WMoTe2S2, sheet, +1.2% biaxial strain in its plane
functional: optB88-vdW
work function: 4.77 eV

SnHgTeSe, isolated sheet, in-plane uniaxial ε = +1.5%, ⊥ shortest lattice translation, other dimensions kept constant
functional: DFT (LDA)
remark: doubtful
work function: 5.01 eV

WVSSe$_3$, isolated sheet, with the lattice vectors of WMoSSe$_3$
functional: RPBE+SOC
remark: doubtful
work function: 5.13 eV

HfSeTe, isolated sheet
functional: DFT-PBEsol
work function: 4.89 eV